DFT results

formula; space group; theory; result
SmCH; C2/m; DFT-r2SCAN; "average net Bader charge per Sm atom 1.76 e; average net Bader charge per C atom -1.02 e; average net Bader charge per H atom -0.74 e"
Rb3ThNp3Se8; C2/m; r2SCAN+rVV10; "magnitude of ms(Np) with SOC 3.59 Bohr magnetons; total spin magnetic moment with spin-orbit coupling 11.64 μB per formula unit"